At the r2SCAN+U level, calcium iron chromium oxide (Ca<sub>4</sub>Fe<sub>3</sub>CrO<sub>10</sub>) [P2<sub>1</sub>/c, no. 14] shows a shear modulus G of 63 GPa and a Young's modulus E of 164 GPa.

At the r2SCAN+rVV10 level, dysprosium nickel antimonide (Dy<sub>5</sub>Ni<sub>2</sub>Sb) [I4/mcm, no. 140] shows a shear modulus G of 26 GPa and a Young's modulus E of 70 GPa.